First-principles data

Crystal; Case; Theory; Nearest-neighbour distance dNN of Br (neighbour: B), charge +2 [Å]; Br dopant offset from the lattice site at q = +2 [Å]; Nearest-neighbour distance dNN of Br (neighbour: B), charge +1 [Å]; Br dopant offset from the lattice site at q = +1 [Å]; Nearest-neighbour distance dNN of Br (neighbour: B), charge 0 [Å]; Br dopant offset from the lattice site at q = 0 [Å]
c-boron nitride; Br_N defect; DD-RSH-CAM; 1.90; 0.00; 1.89; 0.05; 1.89; 0.07